DFT results

PW91 predicts that MoWN₃F₃ (No. 8) ((100) in-plane biaxial strain of +2.4%, no out-of-plane cell relaxation) has a density of states within about 0.2 eV of the Fermi level of 0.399 states/eV per atom.

PBE+D3(BJ) predicts that CdI2-type PtSe₂ has a density of states within about 0.2 eV of the Fermi level of 0.239 states/eV per atom, a shear modulus (Hill average) of 43.52 GPa, a Young's modulus (Hill average) of 108.1 GPa, an elastic constant C11 of 192.4 GPa, an elastic constant C12 of 62.01 GPa and an elastic constant C13 of 42.59 GPa.